{"formula": "Cu2InGaO4", "sg": "P2/m", "xc": "PBE+U", "effective mass of electrons [m_0]": 0.41}
{"formula": "orthorhombic Ga2ScZr", "sg": "No. 47", "xc": "GGA-PBEsol", "near-Fermi-level density of states (DOS, window half-width ≈ 0.2 eV) [states/eV per atom]": 0.796, "⟨vF⟩ [10⁵ m/s]": 3.424}
{"formula": "RuCo", "sg": "R-3m", "xc": "GGA-PBEsol", "remark": "not the ground state; doubtful", "net magnetization [μ_B/atom]": 0.48}
{"formula": "hexagonal Ge3N8Si3", "sg": "No. 174", "xc": "PBE+D3", "calculated energy band gap [eV]": 3.00}
{"formula": "tetragonal GeSi3", "sg": "No. 115", "case": "+1.2% biaxial strain in the (100) plane", "xc": "HSE", "calculated lowest direct band-gap energy E_dir [eV]": 1.147}
{"formula": "tetragonal AsLiMn", "sg": "No. 129", "case": "+1% uniaxial strain along [110]", "xc": "GGA-PBEsol", "net magnetization [μ_B/atom]": 0.52}
{"formula": "Hf2CoNi3Si4", "sg": "C222", "xc": "LAK", "remark": "doubtful: it includes the strain energy of another functional's geometry", "E_form [eV atom⁻¹]": -0.64}
{"formula": "trigonal CdHgS4Zn2", "sg": "No. 156", "xc": "GGA-PBE", "remark": "doubtful", "static dielectric constant κ": 12.8}
{"formula": "Pb3Zn2S3Se2", "sg": "R3m", "xc": "GGA-PBE", "remark": "doubtful: the gap is so narrow that the bands may be inverted", "effective mass of electrons [m_0]": 0.23}
{"formula": "AgBP2S6", "case": "atomically thin sheet", "xc": "GGA-PBE", "effective mass of electrons [m_0]": 0.69}
{"formula": "monoclinic BiSbSeTe2", "sg": "No. 8", "xc": "HSE06@PBE", "remark": "doubtful: the gap is so narrow that the bands may be crossed or inverted", "calculated energy band gap [eV]": 0.03}
{"formula": "orthorhombic AgCuHgI4", "sg": "No. 16", "case": "-1% biaxial strain in the (001) plane", "xc": "GGA-PBE", "energy relative to the unstrained structure [meV/atom]": 0.622, "⟨σ∥⟩ (tension positive) [GPa]": -0.236}
{"formula": "rhombohedral InSbSe3", "sg": "No. 160", "xc": "PET-OMAD-S (machine-learned potential)", "E_form [eV atom⁻¹]": -0.05}
{"formula": "Mo2SSe3Te4W2", "case": "atomically thin sheet, +1.5% biaxial strain in its plane", "xc": "PET-OMat-S (machine-learned potential)", "energy relative to the unstrained structure [meV/atom]": 5.741, "mean normal membrane stress (tension positive) [N/m]": 1.755}
{"formula": "Ga3AlAs4", "sg": "P3m1", "case": "+0.75% uniaxial strain along [0001]", "xc": "GGA-PBEsol", "mean strain normal to the load axis [%]": -0.136}
{"formula": "rhombohedral BrLuPSn", "sg": "No. 160", "case": "-1.5% uniaxial strain along [0001]", "xc": "r²SCAN", "calculated energy band gap [eV]": 0.00}